crystal, system, functional, remark, log10 of the forward rate constant in s⁻¹ (200 °C), log10 of the forward rate constant in s⁻¹ (300 °C), log10 of the forward rate constant in s⁻¹ (400 °C), "log10 of the backward rate constant in s⁻¹ (300 °C, per site at unit coverages)"
surface reaction N₂H₄* → NH₂NH* + H* on the (211) face of rhodium at an initial methylcyclopentadienyl (MeCp) coverage of 1.7 nm⁻², simulation cell of 1.78 nm² in the surface plane, harmonic transition-state theory on optB88-vdW//rev-vdW-DF2, the same calculation in rev-vdW-DF2 missed its lab check on clean surfaces' barriers; the layer has a lower arrangement that the search missed, 7.7, 8.7, 9.4, 3.1
"CHNH(a) → CH(a) + NH(a), RuAl(110), Al/Ru termination", -, harmonic transition-state theory on RPBE//rev-vdW-DF2, -, 4.4, 5.9, 7.0, 1.0